## monoclinic In$_2$Ba$_8$P (space group C2/m, No. 12)
r²SCAN results
elastic constant C$_{11}$: 18.4 GPa
elastic constant C$_{12}$: 9.1 GPa
elastic constant C$_{13}$: 9.1 GPa
elastic constant C$_{22}$: 23.7 GPa
elastic constant C$_{23}$: 5.9 GPa
elastic constant C$_{33}$: 16.6 GPa

## tetragonal Zn$_4$Cu$_5$ (space group I4/mmm, No. 139)
r²SCAN results
elastic constant C$_{11}$: 216 GPa
elastic constant C$_{12}$: 56.6 GPa
elastic constant C$_{13}$: 125 GPa
elastic constant C$_{33}$: 152 GPa
elastic constant C$_{44}$: 77.4 GPa
elastic constant C$_{66}$: 12.7 GPa

## tetragonal Al$_9$Sc$_2$Y (space group P4/mmm, No. 123)
r²SCAN results
ρλ along the worst axis: 15.2 ×10⁻¹⁶ Ω m²

## triclinic CrLa$_6$Ge$_2$Se$_{14}$ (space group P1, No. 1)
r2SCAN+rVV10 results
depth of the opposite-spin VBM below the overall VBM: 1.09 eV
opposite-spin conduction band edge above the CBM: 0.07 eV

## orthorhombic Al$_5$PtPdSr (space group Imm2, No. 44)
r²SCAN results
reflectivity for light of wavelength 450 nm: 55 %
reflectivity for light of wavelength 550 nm: 51 %
reflectivity for light of wavelength 633 nm: 55 %
reflectivity for light of wavelength 650 nm: 56 %

## trigonal IrAlPdO$_6$ (space group P$\bar{3}$1c, No. 163), 193Ir nuclear gamma resonance (NGR) spectrum
r²SCAN results
Ir IS vs. Ir metal: 0.27 mm/s

## triclinic C$_{16}$H$_{26}$B$_2$N$_2$O$_8$ (space group P1, No. 1)
r2SCAN+rVV10 results
effective electron mass at 4° to the a direction: 10 mₑ

## Sr2Zn2O2TeSe (space group P3m1)
r²SCAN results
splitting of the top two valence bands: 0.00 eV

## tetragonal K$_2$Cs$_2$OCl$_2$ (space group I4/mmm, No. 139)
r2SCAN+rVV10 results
3p orbital population per Cl atom (occupied states): 5.8
occupied Cl 3p band center relative to the valence band maximum: -3.99 eV

## rhombohedral In$_2$NaRbBr$_6$ (space group R3, No. 146)
r2SCAN+rVV10 shifted to the HSE06 gap results
ordinary index n$_o$ at 589 nm (E ⊥ c): 2.40
refractive index at 589 nm for light polarized along c: 2.19

## rhombohedral PtRh$_3$La$_2$ (space group R$\bar{3}$m, No. 166)
r²SCAN results
C$_{abs}$/V of a small sphere in water (400–700 nm): 13 μm²/μm³
C$_{abs}$/V of a small sphere in water (700–1350 nm): 3.1 μm²/μm³

## monoclinic PuPm$_2$Sr$_3$N$_6$ (space group C2/m, No. 12)
r²SCAN results
net magnetisation without the 4f contribution: 2 μB per formula unit
magnetization μ₀M without 4f moments: 0.12 T

## cubic InNb$_6$Ta (space group Pm$\bar{3}$, No. 200)
r²SCAN results
shortest Nb–Nb distance: 2.57 Å
shortest Ta–Nb bond length: 2.94 Å
shortest Nb–In bond length: 2.97 Å

## Rb2NiO2 (space group I4/mmm)
r2SCAN+U results
pressure coefficient of the band gap dE_g/dP: -30.2 meV/GPa
computed hydrostatic deformation potential of the gap (dE_g/dlnV): 0.88 eV
computed direct-gap volume deformation potential a$_V$: 0.48 eV
fractional change in magnetic moment per fractional change in volume: 0.06
bulk modulus B: 29.0 GPa

## monoclinic C$_9$H$_{15}$NO$_7$ (space group P2$_1$, No. 4)
HSE06 results
computed band gap: 4.73 eV

## monoclinic LaKP$_2$Se$_6$ (space group P2$_1$/c, No. 14)
r2SCAN+rVV10 results
splitting of the top two valence bands: 0.00 eV

## monoclinic VTi$_2$O$_5$ (space group C2/c, No. 15)
r2SCAN+U results
shear modulus G: 85.6 GPa
E-modulus: 223 GPa
Poisson's ratio σ: 0.30
ρ: 4.40 g/cm3
bulk modulus B: 188 GPa
A$_U$: 0.14

## orthorhombic Ga$_2$Cu$_5$Y (space group Immm, No. 71)
r²SCAN results
shortest Cu–Ga bond length: 2.41 Å
shortest Y–Ga bond length: 3.01 Å

## LaMg3Ru (space group P21/m)
r²SCAN results
unscreened Drude plasma frequency ħω_p: 2.76 eV
unscreened plasma energy (minimum over polarisation directions): 2.29 eV
lowest plasmon energy ħω_pl: 10.96 eV
−ε′/ε″ (633 nm): 0.31
percentage of solar radiation absorbed by an opaque slab: 38 %
visible light transmission (VLT) through a 10 nm film: 26 %

## tetragonal NiFe$_3$ (space group I4/mmm, No. 139)
r²SCAN results
real relative permittivity (n² − k²) at 633 nm: -5.9
imaginary relative permittivity (2nk) at 633 nm: 20

## rhombohedral AuRh$_2$NiSc$_4$ (space group R$\bar{3}$m, No. 166)
r²SCAN results
ρλ along the worst axis: 9.28 ×10⁻¹⁶ Ω m²

## Rb3Sc2F9 (space group R-3c)
r2SCAN shifted to the HSE06 gap results
direct optical absorption onset E$_{onset}$ at 1 μm⁻¹: 9.31 eV
computed onset–gap separation (E$_{onset}$ − E$_{gap}$): 0.18 eV
direct optical absorption onset E$_{onset}$ at 10 μm⁻¹: 9.47 eV
direct contribution to the absorption coefficient at 589 nm: 0.00 per μm
ideal solar cell efficiency for a 0.5 μm thick absorber with direct absorption only: 0.0 %

## rhombohedral Ga$_2$Ta$_5$C$_3$ (space group R$\bar{3}$m, No. 166)
r²SCAN results
avg. Im ε$_{inter}$ for λ from 800 to 2500 nm: 31

## MgCrF4 (space group C2/c)
r2SCAN+U results
K/G: 1.73
longitudinal wave velocity: 5.58 km/s
transverse speed of sound: 3.19 km/s
mean sound velocity v$_m$: 3.54 km/s
Θ$_D$: 463 K
minimal lattice thermal conductivity (k$_{min}$): 1.3 W m-1 K-1